First-principles data

compound & space group & theory & result \\
\hline
LaScMg4 & Cm, no. 8 & r²SCAN & magnetic moment at the La site 0.03 Bohr magnetons; magnetic moment at the Sc site 0.13 Bohr magnetons \\
LaMg14Al & Amm2, no. 38 & r²SCAN & La 5d orbital occupancy per atom 3.6; La 5d-band center vs. E_F (occupied states) -1.39 eV; La 4f orbital occupancy per atom 0.1; La 4f-band center vs. E_F (occupied states) -1.11 eV; Al 3p orbital occupancy per atom 3.2; Al 3p-band center vs. E_F (occupied states) -2.18 eV \\